Computed values

- Li2AgF6 (P42/mnm), (100) surface, 4.7 Å film: GGA-PBEsol average distance from each atom to its closest neighbor 1.893 Å, distance between the top and bottom atomic planes of the slab 4.291 Å, minimum atomic pair distance r$_{min}$ 1.825 Å